We ran revTPSS on P substituting for C in TaNb2CN2 (space group C2) (under +2.4% of biaxial strain in the (100) plane (on the ordered crystal's own axes), 1 in 4) (remark: doubtful: it includes the strain energy of another functional's geometry) and found that its substitution energy is 0.45 eV.
We ran GGA-PBE on a Cl-on-Se substitution (Cl_Se) in HfSSe (space group P-6m2) (1 in 8) (remark: doubtful: it includes the strain energy of another functional's geometry) and found that its substitution energy is -0.81 eV.
We ran r2SCAN+rVV10 on a Hf-on-Ti substitution (Hf_Ti) (site 3 of 3) in Ti3VAl2C2 (space group P3m1) (1 in 12) and found that its substitution energy is 0.37 eV.
When Te substituting for S (site 2 of 7) in W2Mo2S7Se (space group P3m1) (1 in 28) is calculated with MACE-MPA-0+D3(BJ) (machine-learned potential), the substitution energy is 1.65 eV.
We ran PET-OMAD-S (machine-learned potential) on a Cl-on-S substitution (Cl_S) in ordered Bi2Se0.5S0.5 (space group P-3m1) (1 in 6) (remark: doubtful: it includes the strain energy of another functional's geometry) and found that its substitution energy is -0.93 eV.
When Y substituting for Zn (site 2 of 5) in CdZn5O6 (space group P3m1) (1 in 15) is calculated with LDA (remark: doubtful: it includes the strain energy of another functional's geometry), the substitution energy is -4.14 eV.
When an O-on-C substitution (O_C) in MgZrInC (space group P-6m2) (1 in 8) is calculated with GGA-PBEsol, the substitution energy is -4.24 eV.
We ran GGA-PBE on a Pb-on-Ga substitution (Pb_Ga) in PtGa2 (space group I4/mmm) (under -0.8% of biaxial strain in the (001) plane, 1 in 16) and found that its substitution energy is 1.21 eV.
When a Se-on-I substitution (Se_I) in demicheleite-(I) (bismuth sulfide iodide) (1 in 8) is calculated with r2SCAN+D4 (remark: doubtful: it includes the strain energy of another functional's geometry), the substitution energy is 1.77 eV.
We ran PET-OMAD-S (machine-learned potential) on a P-on-C substitution (P_C) in Si3C (space group R-3m) (1 in 8) and found that its substitution energy is -0.59 eV.
When a Na-on-Ca substitution (Na_Ca) in CaMgF4 (space group P4/mmm) (1 in 4) is calculated with vdW-DF2 (remark: doubtful: it includes the strain energy of another functional's geometry), the substitution energy is 6.81 eV.
When an Al-on-Ga substitution (Al_Ga) in ordered In0.5Ga0.5As (space group P3m1) (under -1.5% of biaxial strain in the (0001) plane, 1 in 9) is calculated with GGA-PBE (remark: doubtful), the substitution energy is -0.28 eV.
When an Y-on-Sr substitution (Y_Sr) in SrAl4 (space group I4/mmm) (1 in 5) is calculated with LAK (remark: doubtful: it includes the strain energy of another functional's geometry), the substitution energy is 0.11 eV.
We ran PET-OMat-S (machine-learned potential) on a Mg-on-Ti substitution (Mg_Ti) in titanium diantimonide (space group I4/mcm) (1 in 8) and found that its substitution energy is 0.99 eV.
We ran PET-OMat-S (machine-learned potential) on Cd substituting for Al in LuAl3 (space group P63/mmc) (1 in 18) and found that its substitution energy is 0.39 eV.
We ran PBE+D3(BJ) on Cl substituting for Se (site 4 of 7) in Al8Se7S (space group P3m1) (1 in 28) and found that its substitution energy is 0.49 eV.
We ran vdW-DF2 on a Se-on-S substitution (Se_S) in Be5O4S (space group R3m) (1 in 4) (remark: doubtful: it includes the strain energy of another functional's geometry) and found that its substitution energy is 2.61 eV.
When a Pb-on-Sb substitution (Pb_Sb) in NbGeSb (space group P4/nmm) (1 in 8) is calculated with GGA-PBEsol, the substitution energy is 0.85 eV.
We ran r²SCAN on a Ca-on-La substitution (Ca_La) in LaPd2Sb2 (space group P4/nmm) (1 in 6) (remark: doubtful: it includes the strain energy of another functional's geometry) and found that its substitution energy is 1.07 eV.
When a Cl-on-O substitution (Cl_O) (site 1 of 3) in BaSrTa2O6 (space group P4/mmm) (1 in 24) is calculated with SevenNet-0 (machine-learned potential), the substitution energy is 4.53 eV.
We ran GGA-PBE on Ti substituting for Zr in rock-salt ZrN (space group Fm-3m) (1 in 16) (remark: doubtful: it includes the strain energy of another functional's geometry) and found that its substitution energy is 0.42 eV.
When a Ga-on-Si substitution (Ga_Si) (site 5 of 9) in ordered Ge0.1Si0.9 (space group R3m) (1 in 36) is calculated with r2SCAN+rVV10 (remark: doubtful: it includes the strain energy of another functional's geometry), the substitution energy is 0.70 eV.
When As substituting for Se in rock-salt PbSe (space group Fm-3m) (1 in 16) is calculated with MACE-MPA-0 (machine-learned potential), the substitution energy is 1.58 eV.
When Bi substituting for Sn in HfSnS2Te2 (space group P3m1) (under -0.5% of biaxial strain in the (0001) plane, 1 in 4) is calculated with LDA (remark: doubtful: it includes the strain energy of another functional's geometry), the substitution energy is 0.39 eV.